compound & space group & theory & net magnetization [μB per atom] \\
\hline
La$_3$NiGa$_{10}$ & No. 71 & r²SCAN+rVV10 & 0.00 \\